In2CdGeN4 (I-42m, #121); r²SCAN; bulk over shear modulus 2.37; longitudinal sound speed 5.86 km/s; transverse sound speed 3.04 km/s; mean sound speed 3.41 km/s; Debye temperature 418 K; minimum lattice thermal conductivity 1.1 W/(m K)
In4Mg4La5 (I4/m, #87); r²SCAN; log moment slope with log volume 1.12; hydrostatic bulk modulus 44.1 GPa
Zn2Au2Pt (Cmmm, #65); r²SCAN; permittivity at 633 nm (ε1) -9.9; permittivity at 633 nm (ε2) 13
Al3Ga4La2 (Cmce, #64); r²SCAN; plasma frequency 3.49 eV; rms Fermi velocity 5.09 ×10⁵ m/s; resistivity times mean free path 22.2 ×10⁻¹⁶ Ω m²; lowest plasma frequency 2.94 eV; highest plasma frequency 3.83 eV; resistivity times mean free path along best axis 18.7 ×10⁻¹⁶ Ω m²